DFT results

| Compound | Symmetry | Case | Method | Remark | Net spin moment of the cell [μB] | Largest spin moment on one atom [μB] |
|---|---|---|---|---|---|---|
| ZrI2 | - | neutral Vac_{Zr} in a sheet, 36 atoms per supercell | PBEsol | - | 2 | 0.305 |
| Zr3S4Se2 | P-3m1, no. 164 | zirconium-site vanadium (next to 6 S), 8.33% V-doped | LDA | - | 1.007 | 1.059 |
| Cs3H2Br | P-3m1, no. 164 | neutral H_{i}, 24 atoms per supercell | BLYP | - | 1 | 0.015 |
| Ga4Al3N3P4 | Cm, no. 8 | C_{N} (next to 4 Al), substituted fraction x = 1/9 | r2SCAN+D3(BJ)-ATM | doubtful | 0.000 | 0.000 |